Calculated properties

InGa$_{5}$N$_{6}$ in Cm, monoclinic (+1% (001) biaxial strain) was studied in PBE, where its length of lattice vector a equals 12.24 Å, its lattice parameter b equals 3.306 Å, its lattice parameter c equals 7.746 Å, its ρ equals 6.014 g/cm³, its avg. NN distance r$_{NN}$ equals 1.984 Å and its shortest N–X distance (X in the first shell) equals 1.941 Å.

Within PBEsol, AgFeO$_{2}$ in R-3m, rhombohedral is found to have a length of lattice vector a of 2.820 Å, a lattice parameter c of 18.84 Å, a ρ of 7.515 g/cm³ and an avg. NN distance r$_{NN}$ of 1.968 Å. Experiment gives it a = 3.039, c = 18.59 Å (delafossite, powder, Guinier camera XRD) and a density of 6.39 g/cm³ (delafossite, single crystal, Berman balance in toluene).

In$_{2}$Ga$_{3}$P$_{5}$ in R3m, rhombohedral (-1.5% (0001) biaxial strain) was studied in PBEsol, where its length of lattice vector a equals 3.909 Å, its lattice parameter c equals 49.22 Å, its ρ equals 4.541 g/cm³, its avg. NN distance r$_{NN}$ equals 2.379 Å, its shortest In–X distance (X in the first shell) equals 2.471 Å and its first-shell In bond distance (max.) equals 2.536 Å.

Within PBEsol, CoNiCu$_{2}$ in Imm2, orthorhombic (+3% uniaxial strain parallel to [001]) is found to have a length of lattice vector a of 2.436 Å, a lattice parameter b of 8.225 Å, a lattice parameter c of 4.414 Å, a ρ of 9.189 g/cm³, an avg. NN distance r$_{NN}$ of 2.436 Å and a shortest Ni–X distance (X in the first shell) of 2.436 Å.